DFT results

formula; symmetry; method; result
tetragonal ScPtAl₅; P4/mmm, #123; r2SCAN; "density of states at the Fermi energy including spin-orbit interaction 0.30 per eV per atom; cohesive energy E_c including the spin-orbit interaction 4.54 eV atom⁻¹"
tetragonal CrMnFe₂; P4mm, #99; r2SCAN; interband ε_2 averaged over 800–2500 nm 44
KLiUSe3; P21/m; r²SCAN+rVV10; local magnetic moment on U 1.98 Bohr magnetons
Pb2Bi2Se5; P-3m1; r²SCAN + spin-orbit coupling; E_g (r2SCAN+SOC) 0.17 eV